Q: What does r²SCAN ΔSCF on r²SCAN+rVV10 geometries give for a surface Ru atom (bonded to 2 H and 9 Ru, and to O of the adsorbate; 0.1 Å above the adsorbate-free surface's top heavy atom; one of 3 alike) beside reacted O3 (split into H2O2 (with H2 from the slab, on Ru) and O (on Ru)) on Ru(0001) with 1 ML of H in fcc sites (coverage = 0.99/nm2) (remark: other products may be lower)?
A: The Ru 3d5/2 XPS peak position on a Fermi-referenced binding-energy scale calibrated with one measured line is 280.03 eV, the ΔE_B(Ru 3d5/2) relative to the substrate line is 0.03 eV, the Ru 3d5/2 initial-state shift vs. the substrate line is 0.08 eV and the final-state (screening) contribution to the Ru 3d5/2 binding energy shift from the substrate line is -0.05 eV.